First-principles data

[HSE06-D3(BJ)//r²SCAN+rVV10] CdF2 (111) surface, reaction Cd* + F* + SiH4(g) → CdH* + SiH3F(g) at a top Cd atom (originally bonded to 7 F), 1.50 nm² supercell (remark: not checked against measurements; a state may be metastable): ΔE_uptake of the ligand = 0.22 eV